Relaxed structures from a DFT study of these cases:
- MoCl5 adsorbed on a full inhibitor layer of ethanol (bound by EtOH + OH* → C2H5O* + H2O; 5.9 per nm²) on amorphous HfO2 with 6.7 OH per nm²
- the reaction O-H* + MoCl5 → O-MoCl4* + HCl at a full inhibitor layer of ethanol (bound by EtOH + OH* → C2H5O* + H2O; 5.9 per nm²) on amorphous HfO2 with 6.7 OH per nm²
- the reaction [C2H5O]* + MoCl5 → Cl* + [C2H5O]MoCl4 at a full inhibitor layer of ethanol (bound by EtOH + OH* → C2H5O* + H2O; 5.9 per nm²) on amorphous HfO2 with 6.7 OH per nm²
- the reaction MoCl5 → MoCl4* + Cl* at a full inhibitor layer of ethanol (bound by EtOH + OH* → C2H5O* + H2O; 5.9 per nm²) on amorphous HfO2 with 6.7 OH per nm²
- MoCl5 adsorbed on a full inhibitor layer of ethanol (bound by EtOH + OH* → C2H5O* + H2O; 5.9 per nm²), less one molecule per cell, on amorphous HfO2 with 6.7 OH per nm²
- the reaction O-H* + MoCl5 → O-MoCl4* + HCl at a full inhibitor layer of ethanol (bound by EtOH + OH* → C2H5O* + H2O; 5.9 per nm²), less one molecule per cell, on amorphous HfO2 with 6.7 OH per nm²
- the reaction [C2H5O]* + MoCl5 → Cl* + [C2H5O]MoCl4 at a full inhibitor layer of ethanol (bound by EtOH + OH* → C2H5O* + H2O; 5.9 per nm²), less one molecule per cell, on amorphous HfO2 with 6.7 OH per nm²
- the reaction MoCl5 → MoCl4* + Cl* at a full inhibitor layer of ethanol (bound by EtOH + OH* → C2H5O* + H2O; 5.9 per nm²), less one molecule per cell, on amorphous HfO2 with 6.7 OH per nm²

They can include metastable forms and reference structures, such as a clean host or a free molecule. Learned potentials proposed many of the starting structures, and made any amorphous part.

A slab (C12Cl5H38Hf28MoO63, net moment 1 μB), relaxed in r2SCAN+rVV10 with the first 49 atoms held:
147
Lattice="11.0452 0 0 -0.3012 10.8186 0 0 0 30" pbc="T T F"
H 3.936 6.808 6
O 4.147 7.473 6.655
H 0.503 1.544 7.021
H 2.618 3.776 7.005
O 1.034 0.885 7.479
O 1.971 3.436 7.627
H 6.892 8.544 7.691
O 1.544 9.102 7.87
O 9.528 8.735 8.066
Hf 3.057 7.979 8.209
H 4.377 10.627 8.22
O 2.018 6.307 8.3
O 4.565 9.685 8.312
O 6.901 8.257 8.61
Hf -0.088 9.996 8.559
O 10.165 4.413 8.75
Hf 2.333 1.742 8.914
O 4.261 1.958 8.916
Hf 1.026 4.792 8.981
H 6.879 6.044 8.958
O 9.872 0.572 9.287
O 6.962 5.309 9.578
O 7.571 2.533 9.751
Hf 8.725 8.243 9.782
O 1.72 0.124 9.932
Hf 5.617 9.168 10.042
O 1.548 3.061 10.13
Hf 8.717 4.309 10.109
O 3.958 7.954 10.117
Hf 5.618 2.347 10.356
O 9.403 6.454 10.389
O 10.53 9.066 10.431
O 5.564 0.263 10.567
Hf 8.797 1.012 10.78
O 7.66 9.826 10.836
O 0.983 5.385 10.872
O 5.046 4.194 10.951
O 6.887 7.56 10.973
O 9.74 2.813 11.216
Hf 6.206 5.764 11.69
O 1.466 8.172 11.661
Hf 0.733 10.249 11.7
Hf -0.152 6.857 11.828
Hf 0.517 3.438 11.92
O 7.726 4.499 11.956
O 4.279 2.079 12.061
O 6.846 1.814 12.203
Hf 3.387 7.977 12.179
O 5.192 9.052 12.168
O 10.013 0.179 12.211
O 1.021 1.511 12.352
O 4.188 6.126 12.357
O 10.268 5.044 12.573
O 2.812 10.195 12.565
Hf 5.172 0.286 12.652
Hf 4.017 3.961 12.804
O 9.397 8.115 12.798
Hf 7.371 8.718 12.767
O 2.045 4.07 13.166
O 6.764 6.864 13.453
Hf 7.44 3.13 13.599
O 6.695 10.452 13.57
O 5.767 4.282 13.668
O 0.472 9.914 13.714
O 0.377 6.877 13.892
Hf 10.775 1.083 13.959
O 8.823 1.743 14.201
O -0.08 3.173 14.204
O 3.028 8.122 14.238
Hf 10.227 5.151 14.548
O 4.485 0.075 14.571
O 3.788 2.815 14.738
Hf 10.163 8.589 14.733
O 8.259 4.724 14.801
Hf 2.257 10.095 14.751
O 7.897 8.679 14.884
O 1.534 1.262 15.08
Hf 1.82 3.383 15.132
H 5.639 5.042 15.074
O 6.504 1.78 15.223
O 3.233 5.252 15.197
O 9.614 10.494 15.219
Hf 7.95 0.166 15.271
Hf 7.477 6.623 15.308
Hf 1.913 6.807 15.333
O 9.493 6.816 15.609
O 0.731 5.072 15.782
O 0.995 8.634 15.825
Hf 4.665 1.587 15.916
O 5.792 5.535 15.947
O 3.368 0.055 16.711
O 2.487 3.582 17.148
Hf 4.109 5.021 17.07
Cl 8.93 1.771 17.244
O 7.25 10.188 17.189
O 2.74 6.677 17.252
O 7.144 7.486 17.285
H 7.124 8.481 17.283
O 4.951 3.069 17.415
H 8.552 5.133 17.491
H 1.848 1.152 17.58
H 1.343 10.244 17.602
C 2.381 0.214 17.744
H 2.264 8.53 17.957
H 0.169 2.489 18.084
H 0.021 4.253 18.101
Cl 10.088 9.849 18.093
H 5.999 1.508 18.233
H 6.867 3.029 18.191
H 0.268 7.039 18.183
C 2.357 7.52 18.35
H 8.939 7.475 18.331
C 5.891 2.595 18.394
H 7.052 5.068 18.443
C 8.043 5.512 18.383
C 7.954 7.014 18.41
C 2.005 3.514 18.501
C 0.507 3.401 18.577
O 4.733 5.599 18.807
Mo 8.073 10.719 18.8
H 2.479 2.661 18.99
H 2.346 4.413 19.034
C 1.044 7.077 18.953
C 2.953 0.144 19.137
H 3.163 7.509 19.081
H 8.628 5.176 19.242
H 3.718 0.903 19.302
H 7.47 7.37 19.316
H 3.111 9.996 19.337
H 1.121 6.092 19.416
Cl 5.886 10.142 19.543
H 0.187 3.346 19.62
H 0.721 7.792 19.713
C 5.451 2.827 19.829
H 5.145 7.324 19.842
H 2.148 0.303 19.861
H 4.367 2.9 19.893
C 5.061 6.243 20.011
H 5.876 3.743 20.231
Cl 8.537 1.681 20.263
H 6.054 5.9 20.333
H 5.775 1.997 20.456
Cl 8.622 9.408 20.686
H 3.061 6.3 20.851
C 4.06 5.953 21.114
H 4.009 4.883 21.322
H 4.364 6.464 22.03

A slab (C12Cl5H38Hf28MoO63, net moment 1 μB), relaxed in r2SCAN+rVV10 with the first 49 atoms held:
147
Lattice="11.0452 0 0 -0.3012 10.8186 0 0 0 30" pbc="T T F"
H 3.936 6.808 6
O 4.147 7.473 6.655
H 0.503 1.544 7.021
H 2.618 3.776 7.005
O 1.034 0.885 7.479
O 1.971 3.436 7.627
H 6.892 8.544 7.691
O 1.544 9.102 7.87
O 9.528 8.735 8.066
Hf 3.057 7.979 8.209
H 4.377 10.627 8.22
O 2.018 6.307 8.3
O 4.565 9.685 8.312
O 6.901 8.257 8.61
Hf -0.088 9.996 8.559
O 10.165 4.413 8.75
Hf 2.333 1.742 8.914
O 4.261 1.958 8.916
Hf 1.026 4.792 8.981
H 6.879 6.044 8.958
O 9.872 0.572 9.287
O 6.962 5.309 9.578
O 7.571 2.533 9.751
Hf 8.725 8.243 9.782
O 1.72 0.124 9.932
Hf 5.617 9.168 10.042
O 1.548 3.061 10.13
Hf 8.717 4.309 10.109
O 3.958 7.954 10.117
Hf 5.618 2.347 10.356
O 9.403 6.454 10.389
O 10.53 9.066 10.431
O 5.564 0.263 10.567
Hf 8.797 1.012 10.78
O 7.66 9.826 10.836
O 0.983 5.385 10.872
O 5.046 4.194 10.951
O 6.887 7.56 10.973
O 9.74 2.813 11.216
Hf 6.206 5.764 11.69
O 1.466 8.172 11.661
Hf 0.733 10.249 11.7
Hf -0.152 6.857 11.828
Hf 0.517 3.438 11.92
O 7.726 4.499 11.956
O 4.279 2.079 12.061
O 6.846 1.814 12.203
Hf 3.387 7.977 12.179
O 5.192 9.052 12.168
O 10.024 0.183 12.198
O 1.033 1.512 12.353
O 4.195 6.122 12.362
Hf 5.179 0.285 12.649
O 10.267 5.05 12.579
O 2.811 10.188 12.566
Hf 4.021 3.956 12.805
O 9.394 8.114 12.83
Hf 7.385 8.714 12.777
O 2.046 4.086 13.149
O 6.759 6.859 13.456
Hf 7.44 3.146 13.588
O 6.717 10.459 13.56
O 5.764 4.267 13.693
O 0.468 9.899 13.716
O 0.383 6.881 13.909
Hf 10.777 1.08 13.95
O 8.812 1.736 14.19
O -0.088 3.169 14.184
O 3.054 8.092 14.225
O 4.5 0.043 14.568
Hf 10.223 5.157 14.557
O 3.763 2.765 14.683
Hf 2.253 10.08 14.743
O 8.251 4.705 14.814
Hf 10.172 8.582 14.795
O 7.866 8.683 14.919
O 1.525 1.241 15.084
Hf 1.811 3.365 15.097
O 6.498 1.75 15.227
H 5.644 4.977 15.214
O 3.209 5.165 15.237
O 9.595 10.493 15.168
Hf 7.955 0.193 15.253
Hf 7.442 6.616 15.308
Hf 1.954 6.804 15.337
O 9.455 6.797 15.594
O 0.741 5.067 15.777
O 1.069 8.624 15.815
Hf 4.637 1.575 15.892
O 5.792 5.496 16.062
O 3.374 0.036 16.692
O 2.45 3.477 17.146
Hf 4.016 4.924 17.127
Cl 9.2 1.716 17.236
H 7.079 3.491 17.161
O 3.003 6.806 17.163
O 6.919 7.583 17.175
O 5.066 3.069 17.332
H 7.177 8.529 17.26
O 7.38 10.237 17.338
H 3.268 8.776 17.633
H 1.765 0.889 17.664
H 6.686 1.915 17.829
H 0.757 2.505 17.833
Cl 10.13 9.254 17.762
C 2.528 0.137 17.853
C 6.413 2.97 17.852
H 8.404 5.345 17.915
H 0.13 4.884 18.001
H 1.694 10.013 17.965
C 1.496 3.214 18.216
C 3.192 7.826 18.16
H 6.147 6.206 18.463
C 6.988 6.892 18.456
H 9.14 6.87 18.467
C 8.31 6.181 18.618
H 4.155 7.645 18.646
C 0.79 4.44 18.742
H 1.105 7.929 18.681
Mo 8.417 10.557 18.789
H 3.878 1.404 18.977
H 2.046 2.723 19.02
O 4.181 5.22 19.035
C 3.35 0.45 19.081
H 1.505 5.193 19.065
H 6.823 7.636 19.23
C 2.073 7.838 19.173
C 6.565 3.471 19.261
H 6.456 4.544 19.321
H 3.799 10.496 19.26
H 7.563 3.201 19.611
H 0.195 4.137 19.607
H 8.386 5.768 19.624
H 2.072 6.932 19.776
H 5.838 3.009 19.926
H 2.188 8.687 19.851
H 2.706 0.517 19.961
Cl 6.891 0.507 20.025
Cl 10.285 0.985 19.997
C 4.286 5.499 20.405
Cl 8.52 8.932 20.442
H 3.941 6.52 20.608
H 5.346 5.466 20.694
H 3.833 3.487 21.036
H 2.435 4.571 21.036
C 3.504 4.506 21.243
H 3.658 4.708 22.305

A slab (C12H38Hf28O63), relaxed in r2SCAN+rVV10 with the first 49 atoms held:
141
Lattice="11.0452 0 0 -0.3012 10.8186 0 0 0 30" pbc="T T F"
H 3.936 6.808 6
O 4.147 7.473 6.655
H 0.503 1.544 7.021
H 2.618 3.776 7.005
O 1.034 0.885 7.479
O 1.971 3.436 7.627
H 6.892 8.544 7.691
O 1.544 9.102 7.87
O 9.528 8.735 8.066
Hf 3.057 7.979 8.209
H 4.377 10.627 8.22
O 2.018 6.307 8.3
O 4.565 9.685 8.312
O 6.901 8.257 8.61
Hf -0.088 9.996 8.559
O 10.165 4.413 8.75
Hf 2.333 1.742 8.914
O 4.261 1.958 8.916
Hf 1.026 4.792 8.981
H 6.879 6.044 8.958
O 9.872 0.572 9.287
O 6.962 5.309 9.578
O 7.571 2.533 9.751
Hf 8.725 8.243 9.782
O 1.72 0.124 9.932
Hf 5.617 9.168 10.042
O 1.548 3.061 10.13
Hf 8.717 4.309 10.109
O 3.958 7.954 10.117
Hf 5.618 2.347 10.356
O 9.403 6.454 10.389
O 10.53 9.066 10.431
O 5.564 0.263 10.567
Hf 8.797 1.012 10.78
O 7.66 9.826 10.836
O 0.983 5.385 10.872
O 5.046 4.194 10.951
O 6.887 7.56 10.973
O 9.74 2.813 11.216
Hf 6.206 5.764 11.69
O 1.466 8.172 11.661
Hf 0.733 10.249 11.7
Hf -0.152 6.857 11.828
Hf 0.517 3.438 11.92
O 7.726 4.499 11.956
O 4.279 2.079 12.061
O 6.846 1.814 12.203
Hf 3.387 7.977 12.179
O 5.192 9.052 12.168
O 9.97 0.179 12.26
O 4.176 6.121 12.35
O 1.002 1.491 12.355
Hf 5.158 0.297 12.632
O 10.278 5.04 12.583
O 2.786 10.188 12.552
Hf 4.043 3.962 12.82
O 9.407 8.107 12.805
Hf 7.378 8.679 12.753
O 2.074 4.003 13.15
O 6.758 6.879 13.468
O 6.711 10.46 13.475
Hf 7.468 3.154 13.591
O 5.798 4.318 13.632
O 0.447 9.911 13.732
O 0.399 6.868 13.899
Hf 10.78 1.069 13.99
O -0.062 3.156 14.194
O 3.018 8.112 14.244
O 8.854 1.751 14.288
O 4.471 0.043 14.536
Hf 10.236 5.147 14.563
Hf 10.158 8.611 14.748
O 8.288 4.707 14.842
Hf 2.249 10.082 14.76
O 3.858 2.788 14.881
O 7.909 8.746 14.874
O 6.529 1.877 15.014
H 5.684 5.043 14.99
Hf 7.885 0.154 15.133
O 1.539 1.23 15.098
Hf 1.869 3.336 15.111
O 3.23 5.216 15.136
Hf 1.926 6.785 15.339
Hf 7.482 6.665 15.403
O 9.604 10.525 15.382
O 9.514 6.836 15.598
O 0.759 5.029 15.787
O 5.8 5.489 15.898
O 0.996 8.621 15.857
Hf 4.842 1.44 15.951
O 6.498 0.019 16.711
O 3.08 10.779 16.701
Hf 4.159 4.856 16.975
H 7.817 3.155 17.088
H 5.989 9.97 17.078
O 2.485 3.492 17.179
O 2.848 6.57 17.234
O 7.233 7.398 17.259
H 8.469 9.055 17.318
O 5.143 2.933 17.427
H 2.026 1.05 17.81
C 2.584 0.112 17.875
C 8.17 8.195 17.942
H 2.784 8.499 17.889
H 1.545 10.121 17.903
H 0.73 2.776 17.987
C 7.444 3.517 18.049
H 7.287 4.594 17.963
H 0.927 4.528 18.051
H 9.09 7.621 18.122
C 1.456 3.58 18.177
C 2.718 7.497 18.313
C 6.164 2.806 18.434
H 0.567 7.428 18.355
H 6.365 1.739 18.579
O 4.806 5.374 18.724
H 8.206 3.337 18.812
C 1.407 7.32 19.045
H 3.561 7.356 18.989
C 3.46 0.097 19.112
H 4.145 0.95 19.113
H 6.703 9.26 19.135
H 3.755 10.002 19.158
C 7.65 8.729 19.265
H 5.763 3.207 19.369
H 1.351 6.339 19.52
C 2.024 3.457 19.572
H 5.525 7.064 19.616
H 2.529 2.503 19.715
H 8.376 9.429 19.687
H 2.745 4.254 19.76
C 5.446 5.987 19.801
H 1.309 8.082 19.823
H 6.478 5.611 19.866
H 2.853 0.155 20.019
H 7.494 7.925 19.984
H 1.22 3.54 20.307
C 4.72 5.729 21.108
H 3.707 6.137 21.078
H 4.648 4.658 21.308
H 5.253 6.199 21.938

A slab (C12Cl5H38Hf28MoO63, net moment 1 μB), relaxed in r2SCAN+rVV10 with the first 49 atoms held:
147
Lattice="11.0452 0 0 -0.3012 10.8186 0 0 0 30" pbc="T T F"
H 3.936 6.808 6
O 4.147 7.473 6.655
H 0.503 1.544 7.021
H 2.618 3.776 7.005
O 1.034 0.885 7.479
O 1.971 3.436 7.627
H 6.892 8.544 7.691
O 1.544 9.102 7.87
O 9.528 8.735 8.066
Hf 3.057 7.979 8.209
H 4.377 10.627 8.22
O 2.018 6.307 8.3
O 4.565 9.685 8.312
O 6.901 8.257 8.61
Hf -0.088 9.996 8.559
O 10.165 4.413 8.75
Hf 2.333 1.742 8.914
O 4.261 1.958 8.916
Hf 1.026 4.792 8.981
H 6.879 6.044 8.958
O 9.872 0.572 9.287
O 6.962 5.309 9.578
O 7.571 2.533 9.751
Hf 8.725 8.243 9.782
O 1.72 0.124 9.932
Hf 5.617 9.168 10.042
O 1.548 3.061 10.13
Hf 8.717 4.309 10.109
O 3.958 7.954 10.117
Hf 5.618 2.347 10.356
O 9.403 6.454 10.389
O 10.53 9.066 10.431
O 5.564 0.263 10.567
Hf 8.797 1.012 10.78
O 7.66 9.826 10.836
O 0.983 5.385 10.872
O 5.046 4.194 10.951
O 6.887 7.56 10.973
O 9.74 2.813 11.216
Hf 6.206 5.764 11.69
O 1.466 8.172 11.661
Hf 0.733 10.249 11.7
Hf -0.152 6.857 11.828
Hf 0.517 3.438 11.92
O 7.726 4.499 11.956
O 4.279 2.079 12.061
O 6.846 1.814 12.203
Hf 3.387 7.977 12.179
O 5.192 9.052 12.168
O 9.909 0.182 12.286
O 0.953 1.481 12.34
O 4.238 6.107 12.401
O 2.807 10.173 12.51
O 10.264 5.038 12.573
Hf 5.12 0.269 12.673
O 9.421 8.107 12.746
Hf 7.39 8.706 12.739
Hf 4.064 3.928 12.881
O 2.08 3.967 13.146
Hf 7.579 3.193 13.492
O 6.821 6.846 13.453
O 6.669 10.426 13.551
O 5.846 4.097 13.747
O 0.45 9.92 13.708
O 0.391 6.865 13.888
Hf 10.708 1.071 13.999
O 10.905 3.157 14.178
O 2.977 8.125 14.212
O 8.701 1.676 14.384
O 4.363 0.148 14.569
Hf 10.224 5.174 14.558
Hf 10.196 8.59 14.716
O 8.264 4.748 14.785
O 8.047 8.716 14.811
Hf 2.213 10.078 14.771
O 3.825 2.766 14.9
O 1.489 1.261 15.043
Hf 1.847 3.332 15.102
H 5.815 4.887 15.128
O 3.237 5.218 15.106
Hf 1.941 6.792 15.339
Hf 7.611 10.788 15.269
Hf 7.433 6.732 15.387
O 9.684 10.502 15.389
O 9.488 6.834 15.59
O 6.461 1.196 15.777
O 0.755 5.033 15.772
O 0.973 8.601 15.85
O 5.861 5.469 15.949
Hf 4.609 1.43 16.171
Cl 5.67 8.467 16.293
H 7.96 3.434 16.572
O 2.827 10.785 16.73
Hf 4.138 4.925 16.983
O 2.518 3.501 17.164
O 2.878 6.661 17.184
H 1.356 0.869 17.254
O 5.265 3.15 17.27
H 7.83 1.897 17.424
C 7.758 2.968 17.535
O 7.793 10.481 17.571
C 2.267 0.518 17.743
O 7.725 6.77 17.663
H 0.653 2.917 17.849
H 2.709 8.584 17.835
H 9.823 5.079 17.907
H 9.614 7.58 17.934
H 1.029 4.628 18.033
H 2.779 1.397 18.149
C 6.43 3.41 18.092
C 1.446 3.626 18.131
H 6.993 7.275 18.055
H 8.527 3.28 18.239
H 6.495 4.486 18.244
C 2.919 7.608 18.263
C 8.919 6.942 18.485
H 1.004 9.59 18.548
H 3.935 7.633 18.655
Cl 5.383 0.419 18.764
O 4.518 5.347 18.848
C 9.527 5.61 18.812
H 0.905 7.273 18.93
C 1.609 10.428 18.888
H 6.243 2.95 19.061
Mo 7.362 10.545 19.219
C 1.921 7.23 19.329
H 8.828 4.995 19.38
H 10.417 5.763 19.425
H 8.614 7.46 19.389
H 2.494 10.068 19.411
H 1.303 0.183 19.592
C 1.89 3.388 19.553
H 2.234 2.373 19.741
H 2.117 6.22 19.691
H 2.698 4.071 19.8
H 6.167 5.759 19.973
C 5.079 5.643 20.095
Cl 6.396 8.652 20.068
Cl 9.396 9.876 20.129
H 1.049 3.587 20.223
H 1.977 7.915 20.177
H 4.697 6.61 20.449
Cl 7.865 1.58 20.554
H 5.078 3.591 20.8
C 4.818 4.588 21.158
H 3.775 4.582 21.476
H 5.429 4.808 22.035

A slab (C12Cl4H37Hf28MoO63, net moment 1 μB), relaxed in r2SCAN+rVV10 with the first 49 atoms held:
145
Lattice="11.0452 0 0 -0.3012 10.8186 0 0 0 30" pbc="T T F"
H 3.936 6.808 6
O 4.147 7.473 6.655
H 0.503 1.544 7.021
H 2.618 3.776 7.005
O 1.034 0.885 7.479
O 1.971 3.436 7.627
H 6.892 8.544 7.691
O 1.544 9.102 7.87
O 9.528 8.735 8.066
Hf 3.057 7.979 8.209
H 4.377 10.627 8.22
O 2.018 6.307 8.3
O 4.565 9.685 8.312
O 6.901 8.257 8.61
Hf -0.088 9.996 8.559
O 10.165 4.413 8.75
Hf 2.333 1.742 8.914
O 4.261 1.958 8.916
Hf 1.026 4.792 8.981
H 6.879 6.044 8.958
O 9.872 0.572 9.287
O 6.962 5.309 9.578
O 7.571 2.533 9.751
Hf 8.725 8.243 9.782
O 1.72 0.124 9.932
Hf 5.617 9.168 10.042
O 1.548 3.061 10.13
Hf 8.717 4.309 10.109
O 3.958 7.954 10.117
Hf 5.618 2.347 10.356
O 9.403 6.454 10.389
O 10.53 9.066 10.431
O 5.564 0.263 10.567
Hf 8.797 1.012 10.78
O 7.66 9.826 10.836
O 0.983 5.385 10.872
O 5.046 4.194 10.951
O 6.887 7.56 10.973
O 9.74 2.813 11.216
Hf 6.206 5.764 11.69
O 1.466 8.172 11.661
Hf 0.733 10.249 11.7
Hf -0.152 6.857 11.828
Hf 0.517 3.438 11.92
O 7.726 4.499 11.956
O 4.279 2.079 12.061
O 6.846 1.814 12.203
Hf 3.387 7.977 12.179
O 5.192 9.052 12.168
O 9.971 0.176 12.25
O 0.995 1.495 12.332
O 4.202 6.128 12.382
O 10.263 5.044 12.57
O 2.818 10.201 12.564
Hf 5.141 0.282 12.663
Hf 7.379 8.66 12.749
Hf 4.046 3.952 12.83
O 9.412 8.118 12.802
O 2.063 4.013 13.14
O 6.783 6.854 13.435
O 6.71 10.425 13.494
Hf 7.448 3.186 13.558
O 5.793 4.242 13.669
O 0.462 9.928 13.717
O 0.425 6.861 13.867
Hf 10.769 1.087 13.965
O -0.088 3.172 14.182
O 3.02 8.125 14.245
O 8.809 1.741 14.28
Hf 10.248 5.163 14.548
O 4.485 0.07 14.622
Hf 10.183 8.622 14.738
O 3.814 2.772 14.794
O 8.278 4.749 14.82
Hf 2.246 10.103 14.77
O 7.918 8.709 14.916
O 1.522 1.279 15.027
H 5.106 6.167 14.953
Hf 7.931 0.119 15.145
Hf 1.856 3.373 15.09
O 3.214 5.239 15.091
O 6.511 1.601 15.263
Hf 1.908 6.818 15.343
Hf 7.542 6.665 15.418
O 9.644 10.533 15.353
O 9.592 6.85 15.562
O 0.759 5.035 15.794
O 5.527 6.204 15.831
O 0.981 8.643 15.839
Hf 4.697 1.555 16.025
H 8.268 3.249 16.431
O 3.171 0.047 16.684
Hf 4.184 5.024 16.946
O 5.486 3.385 16.959
O 2.625 3.54 17.147
H 1.287 0.721 17.192
O 2.845 6.686 17.197
O 7.28 10.469 17.263
H 7.841 1.864 17.422
C 7.924 2.949 17.415
O 7.569 6.766 17.399
C 2.245 0.524 17.68
C 6.634 3.625 17.811
H 6.823 4.701 17.823
H 2.71 8.616 17.828
H 0.818 2.892 17.926
H 9.807 5.3 17.915
H 9.315 7.755 17.887
H 2.633 1.479 18.027
H 8.682 3.221 18.15
H 1.132 4.62 18.082
C 1.593 3.634 18.166
C 2.97 7.65 18.249
C 8.597 7.044 18.32
Cl 5.25 0.859 18.622
H 4.018 7.689 18.553
H 1.129 9.585 18.635
H 6.357 3.329 18.824
O 4.666 5.383 18.783
C 9.341 5.802 18.768
C 1.716 10.466 18.885
Mo 7.198 10.744 18.976
H 1.028 7.275 19.089
H 8.163 7.532 19.198
H 8.669 5.102 19.269
C 2.075 7.278 19.406
Cl 9.359 10.116 19.436
H 2.65 10.171 19.362
H 10.128 6.074 19.476
H 1.435 0.228 19.606
C 2.119 3.417 19.565
H 2.537 2.423 19.718
H 2.898 4.143 19.784
H 6.341 5.99 19.761
H 2.331 6.285 19.777
C 5.283 5.791 19.973
Cl 6.248 9.068 20.12
H 2.18 7.989 20.226
H 1.3 3.557 20.275
H 4.841 6.738 20.306
Cl 7.79 1.671 20.434
H 5.5 3.783 20.766
C 5.157 4.768 21.089
H 4.127 4.674 21.436
H 5.768 5.081 21.938

A slab (C12H38Hf28O63), relaxed in r2SCAN+rVV10 with the first 49 atoms held:
141
Lattice="11.0452 0 0 -0.3012 10.8186 0 0 0 30" pbc="T T F"
H 3.936 6.808 6
O 4.147 7.473 6.655
H 0.503 1.544 7.021
H 2.618 3.776 7.005
O 1.034 0.885 7.479
O 1.971 3.436 7.627
H 6.892 8.544 7.691
O 1.544 9.102 7.87
O 9.528 8.735 8.066
Hf 3.057 7.979 8.209
H 4.377 10.627 8.22
O 2.018 6.307 8.3
O 4.565 9.685 8.312
O 6.901 8.257 8.61
Hf -0.088 9.996 8.559
O 10.165 4.413 8.75
Hf 2.333 1.742 8.914
O 4.261 1.958 8.916
Hf 1.026 4.792 8.981
H 6.879 6.044 8.958
O 9.872 0.572 9.287
O 6.962 5.309 9.578
O 7.571 2.533 9.751
Hf 8.725 8.243 9.782
O 1.72 0.124 9.932
Hf 5.617 9.168 10.042
O 1.548 3.061 10.13
Hf 8.717 4.309 10.109
O 3.958 7.954 10.117
Hf 5.618 2.347 10.356
O 9.403 6.454 10.389
O 10.53 9.066 10.431
O 5.564 0.263 10.567
Hf 8.797 1.012 10.78
O 7.66 9.826 10.836
O 0.983 5.385 10.872
O 5.046 4.194 10.951
O 6.887 7.56 10.973
O 9.74 2.813 11.216
Hf 6.206 5.764 11.69
O 1.466 8.172 11.661
Hf 0.733 10.249 11.7
Hf -0.152 6.857 11.828
Hf 0.517 3.438 11.92
O 7.726 4.499 11.956
O 4.279 2.079 12.061
O 6.846 1.814 12.203
Hf 3.387 7.977 12.179
O 5.192 9.052 12.168
O 9.968 0.181 12.261
O 0.996 1.495 12.357
O 4.176 6.12 12.352
Hf 5.161 0.3 12.637
O 10.287 5.041 12.596
O 2.784 10.192 12.552
Hf 4.043 3.956 12.825
O 9.406 8.103 12.808
Hf 7.38 8.679 12.75
O 2.072 3.998 13.15
O 6.751 6.882 13.47
O 6.719 10.459 13.466
Hf 7.479 3.149 13.581
O 5.805 4.312 13.632
O 0.442 9.913 13.732
O 0.396 6.878 13.91
Hf 10.781 1.07 13.996
O -0.058 3.164 14.223
O 3.018 8.114 14.237
O 8.857 1.751 14.287
O 4.469 0.053 14.535
Hf 10.251 5.161 14.579
O 8.301 4.711 14.837
Hf 10.154 8.612 14.753
Hf 2.249 10.098 14.757
O 3.862 2.791 14.867
O 7.915 8.751 14.874
O 6.519 1.858 14.974
H 5.727 4.961 14.998
Hf 7.881 0.151 15.13
O 1.546 1.227 15.089
Hf 1.868 3.344 15.117
O 3.206 5.196 15.144
Hf 7.476 6.665 15.395
Hf 1.938 6.81 15.354
O 9.604 10.527 15.393
O 9.505 6.845 15.624
O 0.77 5.055 15.822
O 5.835 5.424 15.905
O 1.001 8.634 15.863
Hf 4.852 1.455 15.954
O 3.092 10.797 16.698
O 6.155 10.79 16.673
H 7.989 3.252 16.755
Hf 4.17 4.85 16.954
H 5.899 9.905 16.962
O 2.555 3.428 17.158
O 3.04 6.692 17.156
O 7.055 7.378 17.204
O 5.306 2.974 17.371
H 7.857 1.666 17.574
H 10.814 3.746 17.589
H 1.936 0.994 17.728
H 0.286 2.05 17.659
C 7.777 2.748 17.697
H 8.177 9.05 17.678
H 3.219 8.63 17.772
C 2.595 0.137 17.868
H 1.654 10.075 17.977
C 7.795 8.119 18.134
C 0.339 3.018 18.164
C 3.05 7.649 18.22
C 6.429 3.153 18.254
H 0.909 7.866 18.336
H 8.536 3.047 18.423
C 1.768 3.488 18.359
H 6.479 4.212 18.518
H 8.681 7.549 18.451
H 1.76 4.52 18.723
O 4.372 5.157 18.883
H 3.894 7.414 18.869
H 4.086 1.232 18.987
C 1.748 7.621 18.99
C 3.468 0.334 19.091
H 2.277 2.878 19.113
H 10.908 2.905 19.141
H 6.1 9.091 19.067
H 6.221 2.598 19.176
H 3.831 10.298 19.243
C 6.946 8.457 19.346
H 1.582 6.634 19.424
H 6.546 7.541 19.786
H 1.774 8.348 19.806
H 2.854 0.454 19.988
H 7.533 8.986 20.101
C 4.603 4.812 20.214
H 4.47 3.727 20.347
H 5.651 5.031 20.47
H 2.645 5.298 20.994
H 3.808 6.628 21.079
C 3.691 5.548 21.179
H 3.93 5.27 22.208
